First-principles data

Q: What does r2SCAN give for a ScRh/AlGaAs2(001) stack?
A: The interfacial energy per unit area (γ_int) is 0.50 J/m^2.

Q: What does HSE06 give for substitutional Se on Ge or Si sites at the Ge/Si(001) interface (1.69·10¹⁴ at./cm²)?
A: The relative energy when substituting for Si in the bulk-like region of Si (main interface site = 0) is 0.00 eV, the energy at the substitutional site in the third Si atomic layer relative to the main interface site is 0.02 eV, the site energy w.r.t. the main interface site (substitutional, 1st Si atomic layer) is 0.00 eV and the relative energy when substituting for Ge in the bulk-like region of Ge (main interface site = 0) is 0.11 eV.

Q: What does r²SCAN+rVV10 give for hexagonal AuSn(10-11) deposited on orthorhombic Ca2Ge(100) (remark: this method failed a lab check: work of separation)?
A: The W_sep is 1.91 J/m^2.

Q: What does r²SCAN+rVV10 with HSE06 band edges give for tetragonal WSi2(001) on tetragonal Sr3Ti2O7(001) (remark: this method failed a lab check: a barrier's change between two metals on one substrate)?
A: The n-type Schottky barrier height is 0.24 eV and the p-type Schottky barrier height is 3.22 eV.